Simulation summary

compound & symmetry & case & functional & result \\
\hline
NTe & Cmcm & - & rev-vdW-DF2 & density of states within about 0.4 eV of the Fermi level 0.238 states/eV per atom \\
BaGd2S3 & C2/m & on the lattice of BaGd2Se3 & DFT-r2SCAN & density of states within about 0.4 eV of the Fermi level 0.721 states/eV per atom; largest spin moment on one atom 7.109 μB \\
FeCoRuGe & P3m1 & P3m1 order with 33% unlike pairs & HISS & density of states within about 0.4 eV of the Fermi level 0.210 states/eV per atom; spin polarisation near the Fermi level 41.71 %; largest spin moment on one atom 3.507 μB \\
tetragonal In$_2$Ba$_3$Se$_6$ & I4/mmm & - & vdW-DF-C09 & density of states within about 0.4 eV of the Fermi level 0.239 states/eV per atom \\
monoclinic Ti$_3$Si$_2$O & C2/m & - & DFT-r2SCAN & density of states within about 0.4 eV of the Fermi level 0.585 states/eV per atom \\
orthorhombic Ni$_3$CoV$_4$Si$_4$ & Pmm2 & - & BEEF-vdW & density of states within about 0.4 eV of the Fermi level 0.682 states/eV per atom \\
Cr4TiSe8 & P-3m1 & - & mBEEF & density of states within about 0.4 eV of the Fermi level 0.284 states/eV per atom; spin polarisation near the Fermi level 43.20 %; largest spin moment on one atom 3.056 μB \\
Sr3Ta2TiO9 & P-3m1 & -1.6% uniaxial strain along [11-20] & DFT-PBEsol & density of states within about 0.4 eV of the Fermi level 0.218 states/eV per atom; energy relative to the unstrained cell 2.399 meV/atom; uniaxial stress, positive in tension -3.615 GPa \\
tetragonal Nb$_7$BaO$_9$ & P4/mmm & - & optB88-vdW & density of states within about 0.4 eV of the Fermi level 0.288 states/eV per atom \\
rhombohedral Li$_6$Ta$_7$ & R-3m & - & DFT-r2SCAN & density of states within about 0.4 eV of the Fermi level 0.755 states/eV per atom \\
LuV4Cu3O12 & Im-3 & - & DFT (LDA) & density of states within about 0.4 eV of the Fermi level 0.407 states/eV per atom; largest spin moment on one atom 0.000 μB \\
rhombohedral NiPt & R-3m & spin-unpolarized & DFT (LDA) & density of states within about 0.4 eV of the Fermi level 1.914 states/eV per atom; energy relative to the ferromagnetic start 33.70 meV per Ni atom \\